First-principles data

V3O7 (I4/mmm) | r2SCAN+U | bulk modulus 171 GPa
pyrochlore PbSnO3 | r²SCAN | bulk modulus 137 GPa
tetragonal Mg2Rh4AlGe (P4/mmm, #123) | r²SCAN | bulk modulus 179 GPa
triclinic Sb2(HPO3)3 (P-1, #2) | r²SCAN | bulk modulus 19 GPa
hexagonal AgAuGa2O4 (P-6m2, #187) | r²SCAN | bulk modulus 169 GPa
hexagonal Ta4GaC2As (P-6m2, #187) | r²SCAN | bulk modulus 216 GPa
TiNiRhCu (Pmmm) | r²SCAN | bulk modulus 208 GPa
tetragonal Mg2Pd8As (P4/mmm, #123) | r²SCAN | bulk modulus 146 GPa
BaHBr (P4/nmm) | r2SCAN+rVV10 | bulk modulus 35 GPa
monoclinic Hf2Pd3Cu2 (C2/m, #12) | r²SCAN | bulk modulus 169 GPa
NiPd9In2 (P4/mmm) | r²SCAN | bulk modulus 168 GPa
Ni9S8 (Fm-3m) | r²SCAN | bulk modulus 103 GPa